Simulation summary

Calculations on trigonal ZrTaAlC (space group #164) with r²SCAN yield a volume of 16 Å³ per atom.